Computed values

- CrNb15O13 (P4/mmm, No. 123): r2SCAN rigidity modulus 123 GPa, Young's modulus E 314 GPa
- PdPtZn2 (I4/mmm, No. 139): r2SCAN E_form -0.63 eV atom⁻¹
- antiperovskite MgCo3C (Pm-3m): r2SCAN DOS at EF 0.382 per eV per atom
- Ba2CrRuO6 (R-3m, No. 166): r2SCAN atomic volume 13.2 Å³ per atom
- MnGe (P4/mmm, No. 123), (110)-oriented surface: r2SCAN surface energy 0.81 J/m²
- MoMnFe (P4122, No. 91), (101)-oriented surface: r2SCAN surface energy 2.41 J/m²
- NiTi2NbN5 (Cm, No. 8): HSE06 atomic volume 10.8 Å³ per atom
- SiB2CS2 (R3m, No. 160): diffusion Monte Carlo on cohesion (with LDA's fixed nodes) DMC atomization energy per atom 5.49 eV atom⁻¹